DFT results

Calculations on B on Si's site next to a vacancy of Si in zinc-blende SiGe (F-43m) (an ordered alloy, net spin 2 μB at charge -1 and 1 μB at charge -2) with HSE06 + one-dimensional multiphonon theory (remark: the spin is unsure; the pair isn't bound at some charges; such values missed their lab check badly, and real capture can be far faster) yield a direct multiphonon capture cross-section at 300 K (electron capture at charge -1) of 2.5e-19 cm², a direct multiphonon capture cross-section at 150 K (electron capture at charge -1) of 3e-21 cm², a direct multiphonon capture cross-section at 450 K (electron capture at charge -1) of 2.7e-18 cm², a direct multiphonon capture coefficient at 300 K (electron capture at charge -1) of 5.1e-12 cm³/s and an activation energy of the capture cross-section near 300 K (electron capture at charge -1) of 0.16 eV.

Calculations on the point defect Os_Al in wurtzite AlN (P6_3mc, hexagonal) (total magnetization (μB): 1 for q = +2, 0 for q = +1) with HSE06 + one-dimensional multiphonon theory (remark: the carrier changes its orbital on the way; from an extrapolated curve; such values missed their lab check badly, and real capture can be far faster) yield a direct multiphonon capture cross-section at 300 K (hole capture at charge +1) of 1.2e-22 cm², a direct multiphonon capture cross-section at 150 K (hole capture at charge +1) of 9.1e-24 cm², a direct multiphonon capture cross-section at 450 K (hole capture at charge +1) of 5.1e-22 cm², a direct multiphonon capture coefficient at 300 K (hole capture at charge +1) of 1.1e-15 cm³/s and an activation energy of the capture cross-section near 300 K (hole capture at charge +1) of 0.09 eV.

Calculations on the point defect C_i in 3C-SiC (total magnetization (μB): 0 for q = +2, 1 for q = +1) with DD-r²SCAN + one-dimensional multiphonon theory with HSE06 coupling (remark: a lower electronic state was found; from an extrapolated curve; other routes probably dominate; such values missed their lab check badly, and real capture can be far faster) yield a direct multiphonon capture cross-section at 300 K (electron capture at charge +2) of 3.4e-20 cm².

Calculations on the point defect Li_Al in alpha-Al2O3 (total magnetization (μB): 1 for q = -1, 0 for q = -2) with DD-r²SCAN + one-dimensional multiphonon theory with HSE06 coupling (remark: from an extrapolated curve; near or past the s-wave limit, so it only shows fast capture; such values missed their lab check badly, and real capture can be far faster) yield a direct multiphonon capture cross-section at 300 K (hole capture at charge -2) of 7.4e-15 cm².